DFT results

Task: estimate the r2SCAN meta-GGA result for monoclinic Cd4ZnHgTe6 (cadmium zinc mercury telluride) in Pm, #6.
Answer: mean distance from Hg to its 4 nearest neighbours 2.836 Å and mean distance from Zn to its 4 nearest neighbours 2.692 Å

Q: What does DFT (PBE) give for monoclinic ordered Mg1.5Hg0.5GeSe4 in C2, #5?
A: The mean distance from Hg to its 4 nearest neighbours is 2.720 Å and the mean distance from Mg to its 4 nearest neighbours is 2.617 Å.

Q: What does DFT (PBEsol) give for monoclinic ordered Cd0.6Hg0.4S0.2Te0.8 in Cm, #8?
A: The mean distance from Hg to its 4 nearest neighbours is 2.767 Å and the mean distance from Cd to its 4 nearest neighbours is 2.761 Å.

Task: estimate the DFT (PBE) result for monoclinic ordered Cd0.5Hg0.5InAlO4 in Pm, #6.
Answer: mean distance from Hg to its 4 nearest neighbours 2.247 Å and mean distance from Cd to its 4 nearest neighbours 2.196 Å

Q: What does r2SCAN meta-GGA give for triclinic ordered Cd0.625Hg0.375S0.125Se0.125Te0.75 in P1, #1?
A: The mean distance from Hg to its 4 nearest neighbours is 2.807 Å.

Q: What does r2SCAN meta-GGA give for Cd2HgZnS2Se2 in Aem2?
A: The mean distance from Hg to its 4 nearest neighbours is 2.620 Å.